Task: estimate the r²SCAN on HSE06 geometries result for a vacancy–arsenic defect pair (v_O–As_Si) in α-quartz SiO2 [P3_221, no. 154] (charge 0, spin 1/2, about C1 symmetry, nucleus: Si with 3 O at 1.62 to 1.63 Å, with the most spin).
Answer: atomic spin population (Voronoi partitioning) 0.518 electrons